At the r2SCAN+rVV10 on rescaled r2SCAN geometries level, the point defect $\mathrm{P_{i}}$ in tantalum mononitride (TaN) (P$\bar{6}$2m) (another low site, P takes a site of N and pushes that atom out, P next to 5 Ta and 3 N, host N displaced off the lattice sites, 0.19 Å from the nearest ideal N site) (remark: not checked against measurements; the small cell strains the interstitial, raising its energy) shows a relative energy (above r2SCAN's most stable site, which has P next to 5 N and 5 Ta, host N displaced off the lattice sites; without zero-point energy) of 0.14 eV.

According to RPBE on rescaled r2SCAN geometries, interstitial Ar in Ni3Si (Pm-3m) (another low site, Ar takes a site of Si and pushes that atom out, Ar next to 11 Ni and 2 Si, host Si/Ni displaced off the lattice sites, 0.51 Å from the nearest ideal Si site) (remark: not checked against measurements; the lowest interstitial has a host atom off its site, which may take a high barrier to reach; the small cell strains the interstitial, raising its energy) has a relative energy (above r2SCAN's most stable site, which has Ar next to 11 Ni and 1 Si, one Si atom moved from its own site to a site of Ni, host Ni displaced off the lattice sites; without zero-point energy) of 0.01 eV.

According to r2SCAN, the point defect $\mathrm{B_{i}}$ in dinickel silicide (Ni$_2$Si) (Pnma) (another low site, B next to 6 Ni and 3 Si, 1.30 Å from the nearest ideal Si site) (remark: not checked against measurements) has a relative energy (above r2SCAN's most stable site, which has B next to 5 Ni and 3 Si; without zero-point energy) of 0.08 eV.

At the r2SCAN level, the point defect $\mathrm{Ar_{i}}$ in purple gold (AuAl$_2$) (Fm$\bar{3}$m) (another low site, Ar takes a site of Al and pushes that atom out, Ar next to 4 Au and 7 Al, host Al displaced off the lattice sites, 0.39 Å from the nearest ideal Al site) (remark: not checked against measurements) shows a relative energy (above r2SCAN's most stable site, which has Ar next to 8 Al and 6 Au; without zero-point energy) of 0.09 eV.

At the PBEsol on rescaled r2SCAN geometries level, the point defect $\mathrm{He_{i}}$ in palladium (Pd) (Fm$\bar{3}$m) (another low site, He next to 3 Pd, 1.42 Å from the nearest ideal Pd site) (remark: not checked against measurements; run without spin, though r2SCAN would give the crystal moments) shows a relative energy (above r2SCAN's most stable site, which has He next to 6 Pd; without zero-point energy) of 0.12 eV.

At the PBEsol on rescaled r2SCAN geometries level, the point defect $\mathrm{I_{i}}$ in intermetallic Ni$_2$Al$_3$ (P$\bar{3}$m1) (another low site, I next to 6 Al and 4 Ni, host Al/Ni displaced off the lattice sites, 0.71 Å from the nearest ideal Al site) (remark: not checked against measurements; the lowest interstitial has a host atom off its site, which may take a high barrier to reach) shows a relative energy (above r2SCAN's most stable site, which has I next to 6 Ni and 6 Al, host Al displaced off the lattice sites; without zero-point energy) of 0.11 eV.

At the RPBE on rescaled r2SCAN geometries level, interstitial Ar in Ta2N (P-31m) (another low site, Ar next to 6 Ta and 8 N, 2.16 Å from the nearest ideal Ta site) (remark: not checked against measurements; the lowest interstitial has a host atom off its site, which may take a high barrier to reach) shows a relative energy (above r2SCAN's most stable site, which has Ar next to 6 Ta and 6 N, host Ta displaced off the lattice sites; without zero-point energy) of 0.22 eV.

According to r2SCAN, the point defect $\mathrm{Ar_{i}}$ in dititanium nitride (Ti$_2$N) (P4$_2$/mnm) (another low site, Ar next to 8 Ti and 4 N, 1.93 Å from the nearest ideal Ti site) (remark: not checked against measurements) has a relative energy (above r2SCAN's most stable site, which has Ar next to 6 Ti and 6 N; without zero-point energy) of 0.03 eV.